Calculated properties

[r2SCAN] tetragonal CuRuW2 (space group I4/mmm): lowest optical phonon frequency at Γ (imaginary shown as negative) = 35.91 cm⁻¹
[PBEsol] 2H-SiC, (10-10) plane strained biaxially by -0.75%: lowest optical phonon frequency at Γ (imaginary shown as negative) = 251.9 cm⁻¹, direction-averaged lattice contribution to the thermal conductivity at 300 K = 543.7 W/m·K, κL (⊥ c, 300 K) = 561.9 W/m·K, c-axis component of the lattice thermal conductivity tensor at 300 K = 507.2 W/m·K, orientation-averaged phonon thermal conductivity at 300 K for isotopically pure material = 618.6 W/m·K [experiment: unstrained SiC (4H, P63mc): thermal conductivity = 345 W/(m K) (single crystal, along c, 300 K, semi-insulating); unstrained SiC (6H, P63mc): thermal conductivity = 4.9 W/(cm K), or 490 W/(m K) (300 K), thermal conductivity = 4.9 W/(cm K) (in the basal plane, 298 K)]